Calculated properties

| Compound | Symmetry | Case | Theory | Remark | Distance from La to Si (the 4th nearest Si among the neighbors of La and of its starting site) [Å] | Stretching force constant between La and Si (the 4th nearest Si among the neighbors of La and of its starting site) [eV/Å²] | Distance from La to C (the 3rd to 4th nearest C among the neighbors of La and of its starting site) [Å] | Stretching force constant between La and C (the 3rd to 4th nearest C among the neighbors of La and of its starting site) [eV/Å²] |
|---|---|---|---|---|---|---|---|---|
| 4H-SiC | P63mc | La on C's site, 4H polytype, hexagonal (h) C site, charge +2, 1 unpaired electron, La relaxed off the site | DFT-HSE06 | from a small supercell, whose images affect the defect strongly | 2.71 | 11.0 | 2.72 | 1.5 |